Calculated properties

| Formula | Symmetry | Theory | Volume-normalised absorption cross-section of a small spherical particle in water over 400–700 nm [μm²/μm³] | Volume-normalised absorption cross-section of a small spherical particle in water over 700–1350 nm [μm²/μm³] |
|---|---|---|---|---|
| As2 S3 Te1 Y6 | C2/m | r2SCAN | 19 | 21 |
| Au1 Cu4 Ho1 | F-43m | r2SCAN | 16 | 9.1 |
| Rh6 Ti5 Zn1 | Immm | r2SCAN | 9.3 | 5.6 |
| Al2 Au1 Pt1 | P4mm | r2SCAN | 12 | 7.0 |
| TiNbCP | P-6m2 | r2SCAN | 12 | 4.2 |
| Au1 Mg3 Pd2 | P4/mmm | r2SCAN | 25 | 1.7 |
| RhAu3Zn7 | Cmcm | r2SCAN | 17 | 2.9 |
| Fe4 Ga1 Y1 | F-43m | r2SCAN | 16 | 6.4 |
| Al4 Ca5 Ga1 Si5 | P-6m2 | r2SCAN | 13 | 9.5 |
| Cu2TeSe | R3m | r2SCAN | 56 | 4.3 |
| CaAu3Ge | P4/nmm | r2SCAN | 25 | 4.9 |
| Cu1 Sb1 Se2 | R3m | r²SCAN+rVV10 | 12 | 2.3 |
| Hf3 Rh1 Zn2 | P4/mmm | r2SCAN | 17 | 4.5 |
| SrYBi2 | R-3m | r²SCAN+rVV10 | 20 | 11 |
| Ca2AgGa4Al3 | P-4m2 | r2SCAN | 11 | 4.7 |
| Ni4 Si1 Tb1 | Cmmm | r2SCAN | 22 | 4.2 |
| Ti5AlSb3 | P63/mcm | r2SCAN | 16 | 5.3 |
| In1 O2 Ti4 Zn1 | P-6m2 | r2SCAN | 18 | 4.7 |
| MoRu | C2/m | r2SCAN | 7.5 | 2.6 |
| Mn1 Nb1 Ti4 | C2/m | r2SCAN | 11 | 4.1 |
| Zr2IrGa | P21/m | r2SCAN | 14 | 4.9 |
| Nb1 Si1 V2 | Cmcm | r2SCAN | 11 | 4.3 |
| Ge4 Ir1 La2 Ni3 | P4mm | r2SCAN | 21 | 6.8 |
| Hf2 Sb3 Sc3 | P6<sub>3</sub>/mcm | r2SCAN | 17 | 7.0 |